First-principles data

SnZrBa2O6 in P4/mmm, tetragonal by WC => average volume per atom 14.5 Å^3/atom
ordered Cd0.5Zn0.5S in P-4m2, tetragonal, ε_[110] = +2%, uniaxial by PBEsol => electron effective mass m* 0.15 m0
AlGaCu2O4 in P-3m1, trigonal by PW91 => electron effective mass m* 0.54 m0
Ti2CaSrO6 in I-42m, tetragonal by AM05 (remark: doubtful) => electron effective mass m* 0.80 m0
InCsCl4 in P42/nmc, tetragonal, P = 2 GPa by PBE (remark: doubtful) => hole conductivity effective mass (directional harmonic mean) 1.416 m0
L12 Pd3Sc in Pm-3m, cubic by PBEsol => N(E) within ~0.2 eV of EF 0.666 states/eV per atom
NiRuSi4 in R-3m, rhombohedral by PBE (remark: doubtful: it includes the strain energy of another functional's geometry) => enthalpy of formation -0.33 eV/atom
HgPbS2 in R-3m, rhombohedral by PBEsol => density 8.565 g/cc, mean NN distance 2.803 Å, lattice constant a 4.046 Å, c lattice constant 19.36 Å, average nearest-neighbor distance at the 6-coordinate S site 2.841 Å
lanthanum aluminate in I4/mcm, tetragonal, [001] axis strained by +2%, remaining dimensions unchanged by PBE => strain energy per atom 4.077 meV/atom, axial stress under uniaxial loading (tensile positive) 5.827 GPa
PdPtCo2Si2 in P-4m2, tetragonal, ε_[001] = +1.5%, uniaxial by PBE => strain averaged over the two transverse directions -0.374 %
Ni2SrAs2 in P4/nmm, tetragonal by PBEsol => average volume per atom 16.8 Å^3/atom
AlB2P3 in P3m1, trigonal, [0001] axis strained by +1%, remaining dimensions unchanged by PW91 (remark: doubtful: the gap is so narrow that the bands may be crossed or inverted) => theoretical band gap 0.14 eV